Computed values

Formula  Space group  System  Method  Defect formation enthalpy ΔHf [eV]
CuMg7O8  P4/mmm, No. 123  point defect V_Mg^× (site 3 of 4), supercell size: 32 atoms, reference: pure elements  PET-OMat-S (machine-learned potential)  6.50